DFT results

HfBa2Te4 in I4/mmm, tetragonal, +0.8% biaxial strain parallel to (001); PBEsol; strain along the (001) plane normal -0.438 %
ordered Sn0.25Ge0.25Si0.5O2 in Immm, orthorhombic; HSE06@PBE; calculated min. direct gap 4.405 eV